Calculated properties

When an O atom (bonded to 3 In; 3.47 Å from the defect) at an O vacancy (charge +2; the missing O was bonded to 2 In and 1 Ga; nearest metals Ga at 1.7 Å, In at 2.5 Å, In at 2.7 Å, Zn at 3.1 Å and In at 3.4 Å) in low-density non-crystalline InGaZnO4 (mass density 4.75 g/cm³) is calculated with r2SCAN (remark: not checked against measurements; a learned potential made the glass; without the cell's charged background, about 0.2 eV higher per unit of positive charge; with the core hole its sign may differ), the initial-state O 1s core-level binding energy shift relative to the O average in the defect-free film is 0.05 eV and the initial-state chemical shift of the O 1s XPS binding energy from the same atom's defect-free value is 0.35 eV.
When an O atom (bonded to 4 In; 3.30 Å from the defect) at interstitial H (charge +1; as a hydroxyl; nearest metals In at 2.6 Å, In at 2.6 Å, In at 2.7 Å, In at 3.2 Å and In at 3.5 Å) in amorphous multicomponent oxide with In, Ga and Zn cations in a mole ratio of 4:1:1 is calculated with r2SCAN (remark: not checked against measurements; a learned potential made the glass; the structure isn't a minimum in HSE06; without the cell's charged background, about 0.2 eV higher per unit of positive charge; with the core hole its sign may differ), the initial-state O 1s core-level binding energy shift relative to the O average in the defect-free film is 0.26 eV and the initial-state chemical shift of the O 1s XPS binding energy from the same atom's defect-free value is 0.11 eV.
We ran r2SCAN on an O atom (neighbours Ga at 1.86 Å (which has 4 O), Zn at 1.97 Å (4 O), In at 2.06 Å (5 O)) in amorphous multicomponent oxide with In, Ga and Zn cations in a mole ratio of 1:1:4 (undefected host, quenched structure no. 1) (remark: not checked against measurements; a learned potential made the glass) and found that its initial-state O 1s core-level binding energy shift relative to the O average in the defect-free film is -0.03 eV.
When an O atom (bonded to 1 In and 2 Ga; 3.19 Å from the defect) at an O vacancy (charge +2; the missing O was bonded to 2 In and 1 Ga; nearest metals In at 2.0 Å, In at 2.4 Å, Ga at 2.6 Å, Ga at 3.0 Å and Ga at 3.4 Å) in amorphous multicomponent oxide with In, Ga and Zn cations in a mole ratio of 3:2:1 is calculated with r2SCAN (remark: not checked against measurements; a learned potential made the glass; without the cell's charged background, about 0.2 eV higher per unit of positive charge; with the core hole its sign may differ), the initial-state O 1s core-level binding energy shift relative to the O average in the defect-free film is 0.70 eV and the initial-state chemical shift of the O 1s XPS binding energy from the same atom's defect-free value is -0.06 eV.
We ran r2SCAN on an O atom (bonded to 2 In and 1 Zn; 3.40 Å from the defect) at an O vacancy holding one H (charge +1; as H on metal; the missing O was bonded to 1 In, 1 Ga and 2 Zn; nearest metals Ga at 1.8 Å, Zn at 2.0 Å, In at 2.1 Å, Zn at 2.7 Å and Zn at 3.0 Å) in amorphous In-Ga-Zn oxide (In:Ga:Zn = 5:1:6) (remark: not checked against measurements; a learned potential made the glass; without the cell's charged background, about 0.2 eV higher per unit of positive charge; with the core hole its sign may differ) and found that its initial-state O 1s core-level binding energy shift relative to the O average in the defect-free film is 0.00 eV and its initial-state chemical shift of the O 1s XPS binding energy from the same atom's defect-free value is 0.08 eV.
We ran r2SCAN on an O atom (neighbours Zn at 2.07 Å (which has 4 O), In at 2.15 Å (5 O), In at 2.20 Å (5 O), In at 2.25 Å (5 O); 3.34 Å from the defect) at an O vacancy (charge +2; the missing O was bonded to 3 In and 1 Zn; nearest metals Zn at 1.9 Å, In at 1.9 Å, In at 2.6 Å, In at 2.9 Å and In at 3.0 Å) in amorphous multicomponent oxide with In, Ga and Zn cations in a mole ratio of 3:1:2 (remark: not checked against measurements; a learned potential made the glass; without the cell's charged background, about 0.2 eV higher per unit of positive charge; with the core hole its sign may differ) and found that its initial-state O 1s core-level binding energy shift relative to the O average in the defect-free film is 0.79 eV and its initial-state chemical shift of the O 1s XPS binding energy from the same atom's defect-free value is 0.70 eV.
When an O atom (bonded to 3 In; 3.55 Å from the defect) at an O vacancy holding one H (charge -1; as H on metal; the missing O was bonded to 1 In, 2 Ga and 1 Zn; nearest metals Ga at 1.6 Å, In at 1.8 Å, Ga at 2.1 Å, Zn at 2.6 Å and Zn at 3.6 Å) in amorphous In-Ga-Zn oxide (In:Ga:Zn = 1:2:1) is calculated with r2SCAN (remark: not checked against measurements; a learned potential made the glass; metals trap two of the electrons, and in HSE06 such forms are almost never as stable as charge +1; without the cell's charged background, about 0.2 eV higher per unit of positive charge; with the core hole its sign may differ), the initial-state O 1s core-level binding energy shift relative to the O average in the defect-free film is -0.58 eV and the initial-state chemical shift of the O 1s XPS binding energy from the same atom's defect-free value is -0.44 eV.
We ran r2SCAN on an O atom (bonded to 2 Ga and 1 Zn; 3.11 Å from the defect) at an O vacancy holding one H (charge -1; as H on metal; the missing O was bonded to 1 Ga and 3 Zn; nearest metals Ga at 1.6 Å, Zn at 1.6 Å, Ga at 2.0 Å, Ga at 3.2 Å and Ga at 3.3 Å) in amorphous multicomponent oxide with In, Ga and Zn cations in a mole ratio of 1:3:2 (remark: not checked against measurements; a learned potential made the glass; it may ionize in a larger cell; metals trap two of the electrons, and in HSE06 such forms are almost never as stable as charge +1; without the cell's charged background, about 0.2 eV higher per unit of positive charge; with the core hole its sign may differ) and found that its initial-state O 1s core-level binding energy shift relative to the O average in the defect-free film is -0.23 eV and its initial-state chemical shift of the O 1s XPS binding energy from the same atom's defect-free value is -0.17 eV.
When an O atom (bonded to 2 Ga and 2 Zn; 2.59 Å from the defect) at an O vacancy holding one H (charge -1; as H on metal; the missing O was bonded to 2 Ga and 2 Zn; nearest metals Ga at 1.3 Å, Zn at 1.8 Å, Zn at 2.0 Å, Zn at 3.1 Å and Ga at 3.6 Å) in amorphous multicomponent oxide with In, Ga and Zn cations in a mole ratio of 1:3:6 is calculated with r2SCAN (remark: not checked against measurements; a learned potential made the glass; metals trap two of the electrons, and in HSE06 such forms are almost never as stable as charge +1; includes a lasting rearrangement of the glass; without the cell's charged background, about 0.2 eV higher per unit of positive charge; with the core hole its sign may differ), the initial-state O 1s core-level binding energy shift relative to the O average in the defect-free film is 0.66 eV and the initial-state chemical shift of the O 1s XPS binding energy from the same atom's defect-free value is 0.10 eV.
When an O atom (bonded to 3 Ga; 2.70 Å from the defect) at an O vacancy (charge 0; the missing O was bonded to 3 Ga; nearest metals Ga at 1.3 Å, Ga at 1.8 Å, Ga at 1.9 Å, Ga at 3.2 Å and Ga at 3.4 Å) in non-crystalline Ga2O3 is calculated with r2SCAN (remark: not checked against measurements; a learned potential made the glass; includes a lasting rearrangement of the glass; with the core hole its sign may differ), the initial-state O 1s core-level binding energy shift relative to the O average in the defect-free film is 0.36 eV and the initial-state chemical shift of the O 1s XPS binding energy from the same atom's defect-free value is 0.02 eV.
When the model's only O atom bonded to one Al, one In and one Zn in the amorphous InGaZn4O7 in a stack of amorphous Al2O3 film on amorphous InGaZn4O7 is calculated with PBEsol on HSE06 geometries (remark: atoms' shifts narrowly missed their lab check; one small model of the interface), the initial-state O 1s core-level shift relative to the mean line inside amorphous InGaZn4O7 is -0.20 eV.
We ran r2SCAN on an O atom (bonded to 2 In and 1 Ga; 2.65 Å from the defect) at an O vacancy holding two H (charge 0; as two H on metals; the missing O was bonded to 3 In and 1 Zn; nearest metals In at 2.0 Å, In at 2.2 Å, In at 2.3 Å, Zn at 3.1 Å and Ga at 3.6 Å) in amorphous In-Ga-Zn oxide (In:Ga:Zn = 2:1:1) (remark: not checked against measurements; a learned potential made the glass; with the core hole its sign may differ) and found that its initial-state O 1s core-level binding energy shift relative to the O average in the defect-free film is -0.05 eV and its initial-state chemical shift of the O 1s XPS binding energy from the same atom's defect-free value is 0.13 eV.
When an O atom (bonded to 4 Zn; 3.37 Å from the defect) at interstitial H (charge +1; as a hydroxyl; nearest metals Zn at 2.5 Å, Zn at 2.5 Å, Zn at 2.6 Å, Zn at 2.6 Å and Zn at 2.6 Å) in amorphous In-Zn-O with In:Zn = 1:3 is calculated with r2SCAN (remark: not checked against measurements; a learned potential made the glass; includes a lasting rearrangement of the glass; without the cell's charged background, about 0.2 eV higher per unit of positive charge; with the core hole its sign may differ), the initial-state O 1s core-level binding energy shift relative to the O average in the defect-free film is -0.12 eV and the initial-state chemical shift of the O 1s XPS binding energy from the same atom's defect-free value is 0.18 eV.
We ran r2SCAN on an O atom (bonded to 2 In and 2 Zn; 2.30 Å from the defect) at interstitial H (charge +1; as a hydroxyl; nearest metals Zn at 2.3 Å, Zn at 2.6 Å, Zn at 2.7 Å, In at 2.8 Å and In at 2.8 Å) in amorphous multicomponent oxide with In, Ga and Zn cations in a mole ratio of 4:2:3 (remark: not checked against measurements; a learned potential made the glass; without the cell's charged background, about 0.2 eV higher per unit of positive charge; with the core hole its sign may differ) and found that its initial-state O 1s core-level binding energy shift relative to the O average in the defect-free film is -0.26 eV and its initial-state chemical shift of the O 1s XPS binding energy from the same atom's defect-free value is 0.22 eV.